Computed values

We ran PBEsol on HSE06 geometries on a Ga vacancy with added H (charge -2; 1.1 Å into the amorphous InGaZnO4 from the interface; nearest its centre are O at 0.6 Å, H at 1.3 Å and In at 1.8 Å) in a stack of amorphous SiO2 on amorphous InGaZnO4 (model 2) (remark: atoms' shifts narrowly missed their lab check; one small model of the interface; includes a wider rearrangement of the stack; atoms move off their sites) and found that its initial-state Zn 2p binding-energy shift caused by the defect (one atom 3.6 Å from the defect's centre) is -0.09 eV, its initial-state Si 2p binding-energy shift caused by the defect (one atom 3.6 Å from the defect's centre) is -1.03 eV, its initial-state Ga 2p binding-energy shift caused by the defect (one atom 3.7 Å from the defect's centre) is -0.56 eV, its initial-state O 1s binding-energy shift caused by the defect (one atom 3.9 Å from the defect's centre) is 0.08 eV and its initial-state O 1s binding-energy shift caused by the defect (one atom 4.1 Å from the defect's centre) is -0.60 eV.